DFT results

Q: What does GAM give for a (11-20)-oriented surface of SrRh2Zn in No. 166 (slab thickness = 10.9 Å)?
A: The density of states within about 0.2 eV of the Fermi level is 0.974 states/eV per atom.

Q: What does DFT-HSE06 give for a (11-20)-oriented surface of KIrSe2 in No. 166 (slab thickness = 11.6 Å)?
A: The calculated band gap is 1.1 eV.

Task: estimate the HSE12s result for a neutral As self-interstitial (As_{i}) in Zr7As4 in No. 2 (44-atom simulation cell) (remark: doubtful: the average over energy may be far from the value at the Fermi level itself, and can even change the other way).
Answer: density of states within about 0.4 eV of the Fermi level 0.484 states/eV per atom

Task: estimate the DFT-HSE06 result for a sheet of LaOAt.
Answer: ionization energy 6.6 eV